BEEF-vdW on rev-vdW-DF2 geometries gives an ordered monolayer of the thiol C6H6S (R-SH → RS* + ½ H2, R = phenyl) on clean Al(111) (Γ = 3.63 molecules nm⁻², 1/cell) (remark: not checked against measurements) a work function of the bare surface of 4.29 eV.
r2SCAN predicts that O vacancy with added H near the amorphous Al<sub>2</sub>O<sub>3</sub>/amorphous SiO<sub>2</sub> interface (depth in a-Al<sub>2</sub>O<sub>3</sub> = 1.2 Å, relative to interface 2) (remark: one site in one model; a metastable level in HSE06; the same calculation in HSE06 missed its lab check) has a (+1/0) charge transition level above the VBM of amorphous Al<sub>2</sub>O<sub>3</sub> of 4.18 eV and a (0/-1) charge transition level above the VBM of amorphous Al<sub>2</sub>O<sub>3</sub> of 2.52 eV.
RPBE predicts that Ru substituting for Sc at the coincidence interface of Al3Sc(111) with Ru(0001) (one solute atom per 0.87 nm², matched at 3:13 surface cells, rotated by 16.1°, Ru strained by 2.7% and 2.7%) (remark: the same calculation in r2SCAN missed its lab check; an idealized interface, with no sites tried inside the Ru; the conductor would break within itself first) has a solute-induced change in the work of separation per solute atom in the Rice-Wang model, solute on the Ru side after fracture (negative = embrittling) of 3.29 eV.
HSE06 gives a Mg–Nb defect pair (Mg<sub>Zr</sub>–Nb<sub>Zr</sub>) in baddeleyite (ZrO<sub>2</sub>) (charge -2, spin 1/2, about C1 symmetry, nucleus: O with 1 Nb at 2.00 Å, 1 Zr at 2.00 Å and 1 Mg at 2.04 Å, 2.0 Å from the atom with the most spin) a ¹⁷O Fermi contact term of 3.02 MHz, an anisotropic ¹⁷O hyperfine coupling constant b (A∥ = a + 2b) of -2.39 MHz, a ¹⁷O quadrupole coupling constant of 1.39 MHz, an EFG asymmetry parameter η of 0.81, an integrated spin magnetization in the atom's Voronoi volume of 0.012 electrons and a p contribution to the site's PAW-sphere spin magnetisation of -0.005 electrons.
r2SCAN molecular dynamics predicts that the O PKA in InGaZnO<sub>4</sub> (layered, Ga/Zn-ordered structure, axes b < a < c, bonded to 1 Ga and 3 In, 182-atom cell at 0 K, kicked along [-1 0.76 0.51], 20° from pointing at a bonded neighbour, on a line that passes 0.8 Å from the In atom 2.1 Å ahead) (remark: may be off, as a trajectory didn't conserve energy well) has a maximum kinetic energy of any atom other than the PKA at a recoil energy of 29.7 eV of 6.1 eV.
r2SCAN gives BeO (P6<sub>3</sub>mc) (WZ, (0001)[2-1-10] shear loading, other σ<sub>ij</sub> = 0) (remark: this method missed its lab check) an ideal shear strength (ISS) taken as the first peak in true stress of 27.8 GPa and a theoretical strength as a fraction of the shear modulus (τ<sub>th</sub>/μ) of 0.190.
r2SCAN+rVV10 gives the band of the C-C stretch of CH3 bonded to C (mixed with the rock of CH3 bonded to C; the higher in wavenumber of 2 such; one mode per cell) at the reacting site before the step O-Hf(NEtMe)(OH)2* + H2O → O-Hf(OH)3* + HNEtMe (earlier: Hf(NEtMe)4 binds at O-H and loses NEtMe as HNEtMe, then H2O replaces the grafted group's NEtMe with OH, releasing HNEtMe (twice)) on OH-terminated α-cristobalite SiO<sub>2</sub>(101) with 4.9 single Si-OH groups per nm² (cell covering 1.6 square nanometres) a mean bond length ⟨r⟩ of the stretching bonds of 1.526 angstrom, a Cartesian interatomic force constant along the bond of 17.5 eV/Å² and a relative weight of the specified vibration in the band of 30 %.
LAK ΔSCF on r2SCAN geometries gives a Ga atom (neighbours O at 1.86, 1.89, 1.98 and 2.07 Å; H at 1.65 Å; nearest metal Zn at 3.01 Å; 1.65 Å from the defect) at an O vacancy with one H 3.3 Å away (charge -1; as H on metal; the missing O was bonded to 2 Ga and 1 Zn; the metals nearest to the vacant site are In at 1.5 Å, Ga at 1.8 Å, Zn at 2.1 Å, In at 3.2 Å and Ga at 3.3 Å) in amorphous In-Ga-Zn oxide (In:Ga:Zn = 1:2:1) (remark: not checked against measurements; a learned potential made the glass; metals trap two of the electrons, and in HSE06 such forms are almost never as stable as charge +1; without the cell's charged background, about 0.2 eV higher per unit of positive charge) a Ga 2p XPS binding energy shift vs. the mean over Ga atoms in the defect-free film of -0.21 eV.
PBEsol predicts that B substituting for Si at the coincidence interface of tetragonal MoSi2(110) with Ru(0001) (one solute atom per 1.24 nm², matched at 7:19 surface cells, rotated by 4.2°, Ru strained by 1.6% and 1.3%) (remark: not checked against measurements; an idealized interface, with no sites tried inside the Ru) has a lowest segregation energy, referenced to a substitutional site in bulk MoSi<sub>2</sub> (negative values favour segregation) of -0.60 eV.
RPBE on rescaled r2SCAN geometries predicts that one additional C atom incorporated in an amorphous Ru<sub>37</sub>Ta<sub>37</sub>N<sub>26</sub> matrix (averaged over supercells, no ZPE correction) (remark: not checked against measurements; a cell of the glass isn't fully settled; a learned potential made the glass) has a solution energy per solute atom at the energetically preferred site, with respect to diamond of -0.36 eV.
HISS predicts that a Si vacancy near the interface of a HfO<sub>2</sub>/SiO<sub>2</sub> stack on Si(110) (at a depth of 6.5 Å in the Si from interface 1, between its upper (110) surface and SiO<sub>2</sub>, site bound to 4 Si) (remark: one site in one model; shallow levels aren't counted; a nearby site is lower; a lower state of another sort isn't counted; a broken-symmetry spin state) has an equilibrium charge state at E<sub>F</sub> = E<sub>VBM</sub> of Si of 1 e and a stable defect charge at the n-type limit of the Si gap (E<sub>F</sub> = E<sub>CBM</sub>) of -2 e.
r2SCAN with half a core hole predicts that an O atom (neighbours Zn at 2.03 Å (which has 4 O), Zn at 2.06 Å (4 O), Zn at 2.11 Å (5 O), In at 2.38 Å (6 O)) in amorphous In-Zn mixed oxide with a molar In-to-Zn ratio of 1:2 (defect-free, melt-quenched sample 1, broadened by 1 eV, energy scale aligned to the experimental peak of ZnO) (remark: not checked against measurements; a learned potential made the glass) has an absolute height of the 1st of 3 peaks in the oxygen K-edge absorption spectrum of 1.36 Mb, a X-ray absorption cross-section σ at the 2nd of 3 O K-edge peaks of 1.03 Mb and a σ<sub>peak</sub> (O K-edge XAS, peak 3 of 3) of 0.41 Mb.
LC-ωPBE-D3(BJ)/SMD//B3LYP-D4 with no outer waters gives the aqueous half-reaction [SnCl<sub>2</sub>(OH)<sub>2</sub>(H<sub>2</sub>O)<sub>2</sub>] + 2 H⁺ + 2 e⁻ ⇌ [SnCl<sub>2</sub>(H<sub>2</sub>O)] + 3 H<sub>2</sub>O (remark: the same calculation in ωB97M-V/SMD missed its lab check; the method's mean absolute error on like measurements is 0.44 V) a standard electrode potential relative to the standard hydrogen electrode (SHE) of 0.37 V.
r2SCAN+rVV10//rev-vdW-DF2 predicts that dissociation of adsorbed OH into H and O on the mixed Al/Rh-terminated (110) surface of RhAl at a precoverage of 8.9 O per nm² (1.01 nm² of surface per periodic cell) (remark: not checked against measurements; the surface itself rearranges; the layer rearranges into a higher form than its reference, and a lower one may exist; may include a further rebuilding of the surface) has a ΔE<sub>r</sub> (each adsorbed species calculated separately) of 0.57 eV.
r2SCAN gives interstitial Mg diffusion in HfB<sub>2</sub> (P6/mmm) a Q<sub>B</sub>(Mg, TS) from Bader charge analysis of 1.46 e, a magnetic moment of Mg at the transition state of 0 Bohr magnetons, a relaxation volume at the saddle point of 19.6 Å3, a closest Mg-Hf contact in the saddle-point configuration of 2.10 angstrom and a closest Mg-B contact in the saddle-point configuration of 2.11 angstrom.
r2SCAN gives a vacancy–H defect pair (V<sub>Ti</sub>–H<sub>i</sub>) in tetragonal SrTiO<sub>3</sub> (I4/mcm) (charge -3, C1 but nearly Cs symmetry, local vibrational mode: the only one, mainly a stretch of O-H) (remark: the perfect host has unstable modes in r2SCAN) a H→D isotope shift of the defect's harmonic vibrational frequency of -982.1 1/cm, a ν(H)/ν(D) (harmonic, H → D at the defect) of 1.373 and a ¹⁶O → ¹⁸O isotope shift of the harmonic frequency for an O atom 0.97 Å from the defect H atom of -11.8 1/cm.
ωB97M-V//ωB97X-D3(BJ) predicts that the gas-phase ion-pair formation e⁻ + SiCl(NMe2) → SiCl⁻ + NMe2⁺ (rearranged) + e⁻ (remark: not checked against measurements) has a thermodynamic threshold (T = 0 K) of 8.72 eV.
G0W0@ωB97X-D3(BJ)//ωB97X-D3(BJ) predicts that gaseous Zn(allyl)Cl (name: (allyl)chlorozinc) has a BE of occupied level 1 (levels counted from the highest, degeneracies grouped) of 9.2 eV.
BEEF-vdW on rev-vdW-DF2 geometries predicts that an ordered monolayer of the thiol C12H26S (R-SH → RS* + ½ H2, R = dodecyl) on clean Co(0001) (Γ = 4.76 molecules nm⁻², 1/cell) (remark: this kind of calculation missed its lab check; such changes were mostly too negative) has a coating-induced work function change of -1.74 eV.
r2SCAN+rVV10 predicts that one triplet O2 molecule in Zr<sub>2</sub>Al<sub>2</sub>O<sub>7</sub> (amorphous) (remark: not checked against measurements; a learned potential made the glass; the search can miss sites where the gas takes an electron or reacts; in some cells the gas is partly an ion, which semilocal DFT favours, or some of the gas's spin passes to the glass) has a solution energy E<sub>sol</sub> at the lowest-energy site (gas-phase reference, negative = bound, median over 5 simulation cells) of 0.77 eV and a ZPE-corrected solution energy at the most stable site (relative to the free gas, negative if bound, median of 5 cells) of 0.82 eV.
LAK on r2SCAN geometries gives an In atom (bonded to 4 O; 3.70 Å from the defect) at an O vacancy holding one H (charge -1; as H on metal; the missing O was bonded to 2 Ga and 1 Zn; nearest metals Ga at 1.5 Å, Ga at 1.7 Å, Zn at 2.3 Å, Ga at 3.2 Å and Ga at 3.3 Å) in non-crystalline In–Ga–Zn oxide with [In]:[Ga]:[Zn] = 1:3:2 (remark: such values missed their lab check, which had only other elements; a learned potential made the glass; metals trap two of the electrons, and in HSE06 such forms are almost never as stable as charge +1) a quadrupole coupling constant C_Q of ¹¹⁵In of -157 MHz.
transition-state theory on rev-vdW-DF2//r2SCAN+rVV10 gives the etch step CH2F2(g) → CH2 (on 1 Si) + 2 F (each on 1 Si) (CH2F2 breaking its C-F bond) on adsorbate-free 4H-SiC(11-20) (simulation cell with a 1.07 nm² cross-section parallel to the surface) (remark: not checked against measurements; a lower path may exist; a spin crossing wasn't calculated; its electronic state is in doubt) a log10 of the reaction rate per free site (s⁻¹) from the gas at 1 Torr and 25 °C of 4.5, a log10 of the reaction rate per free site (s⁻¹) from the gas at 1 Torr and 250 °C of 3.6, a log10 of the reaction rate per free site (s⁻¹) from the gas at 1 Torr and 600 °C of 3.4, a log10 k<sub>ads</sub>→TS (s⁻¹) at 25 °C, adsorbed state as reactant of 8.0, a log10 k<sub>ads</sub>→TS (s⁻¹) at 250 °C, adsorbed state as reactant of 10.2 and a log10 k<sub>ads</sub>→TS (s⁻¹) at 600 °C, adsorbed state as reactant of 11.5.
ωB97M-V//ωB97X-D3(BJ) gives the gas-phase dissociation Ni(OH)(hfac)⁺ → Ni(hfac) + OH⁺ (hfac: hexafluoroacetylacetonato) (remark: not checked against measurements; a ground state's spin is unsure; spin-contaminated) a dissociation energy at 0 K of 6.61 eV.
PW6B95-D3(BJ)//ωB97X-D3(BJ) gives gaseous Mo(cyclo[NSiH2NHSiH2])(N(CH3)2)3 a singlet–triplet splitting E(T) − E(S) of 33.1 kJ mol⁻¹.
r2SCAN+rVV10 gives a shorted capacitor of polar (Pca21) Hf0.5Zr0.5O2 (001) between N-ended TiN(111) electrodes (8 cation planes thick, ordered alloy, rock-salt TiN strained to fit the film, abrupt single-domain model, polarization counted from cubic fluorite, with 1/2 H added for each outermost cation at its top interface, polarized away from the top interface, planes counted from the interface that the polarization points away from) (remark: not checked against measurements; an electrode reconstructed) an out-of-plane polar offset Δz(cation–anion) at cation plane 2 of 0.43 angstrom, an out-of-plane polar offset Δz(cation–anion) at cation plane 3 of 0.39 angstrom, an out-of-plane polar offset Δz(cation–anion) at cation plane 4 of 0.40 angstrom, an out-of-plane polar offset Δz(cation–anion) at cation plane 5 of 0.40 angstrom, an out-of-plane polar offset Δz(cation–anion) at cation plane 6 of 0.42 angstrom and an out-of-plane polar offset Δz(cation–anion) at cation plane 7 of 0.42 angstrom.
transition-state theory on RPBE with r2SCAN+rVV10's prefactor predicts that a single adsorbed Mo atom on Mo(110) surface-alloyed with W to 25% of the top layer (remark: not checked against measurements; the added element's arrangement is assumed) has a rate constant k<sub>hop</sub>(25 °C) per path, easiest direction of 47 s⁻¹, a rate constant k<sub>hop</sub>(100 °C) per path, easiest direction of 6400 s⁻¹ and a rate constant k<sub>hop</sub>(250 °C) per path, easiest direction of 1.7e+06 s⁻¹.
HSE06 gives a Pd atom occupying a Ti lattice site (Pd<sub>Ti</sub>) in rutile TiO<sub>2</sub> (P4<sub>2</sub>/mnm) (charge -2, spin 1, about D2h symmetry, nucleus: Ti with 6 O at 1.86 to 2.00 Å, 3.57 Å from the atom with the most spin, mean of 4 alike) (remark: hardly checked against measurements for such a metal; much of the isotropic part may be the PAW potential's error; the orbital term is left out, and may be large) an isotropic part of the ⁴⁷Ti hyperfine tensor of 0.83 MHz.
optB88-vdW on rev-vdW-DF2 geometries gives an ordered monolayer of C6H6O (R-OH → RO* + H*, R = phenyl, H* on a surface anion) on bare (1-102)-oriented α-Al<sub>2</sub>O<sub>3</sub> substrate (remark: this kind of calculation missed its lab check) a packing density with the lower energy per molecule (2.74 vs. 4.11) of 2.74 molecules/nm².
r2SCAN predicts that CoAl (Pm-3m) (relaxed [111] tensile loading at a fixed hydrostatic pressure of 4 GPa, with the pressurized crystal as the stress and strain reference) (remark: run without spin, though a magnetic state lies lower at the highest stress) has a transverse strain perpendicular to the loading direction and to [1-10] at 30% tensile strain of -5.5 % and a transverse strain perpendicular to the loading direction and to [1-10] at 32.5% tensile strain of -6.0 %.
ωB97M-V/SMD//B3LYP-D4 predicts that the cleavage of the Si–N bond by aqueous OH⁻ in the SiF<sub>3</sub>-NHSi(CH<sub>3</sub>)<sub>3</sub> cluster model of SiCN (microsolvated by 3 extra waters, 1 mol/L etchant, associative route) (remark: this method missed its lab check; the change with temperature is unreliable; another path, with a much lower barrier, may be taken instead; ωB97M-V's Si-N barriers are far below those from measured etch rates) has a Gibbs free energy barrier at 80 °C (largest rise from the reactants or any preceding minimum) of 53.3 kJ mol⁻¹ and a base-10 logarithm of the per-bond Eyring rate in s⁻¹ at 80 °C and an etchant concentration of 1 mol L⁻¹ of 5.0.
HSE06 predicts that a Si–Ti defect pair (Si<sub>Ga</sub>–Ti<sub>Ga</sub>) in beta-Ga<sub>2</sub>O<sub>3</sub> (C2/m) (charge +1, spin 1/2, on the Ga site with 4 O at a mean 1.84 Å and the Ga site with 6 O at a mean 2.00 Å, about Cs symmetry, nucleus: Ti with 6 O at 1.96 to 2.14 Å, part of the defect and with the most spin) (remark: transition-metal guests' couplings missed their lab check; the orbital term is left out, and may be large) has an A<sub>dip</sub>(⁴⁷Ti) (A∥ = A<sub>iso</sub> + 2A_dip) of 17.4 MHz.
r2SCAN predicts that heavily selenium-doped 3C-SiC (F-43m) with 1.56% carbon-site substitution (7.6×10²⁰ cm⁻³) (neutral dopants on a regular lattice, r2SCAN cell of the dopant-free crystal) (remark: the same calculation in HSE06 missed its lab check) has a SOC-induced change in the optical effective mass (undoped host, rigid-band approximation, same electron concentration) of 0.0 %.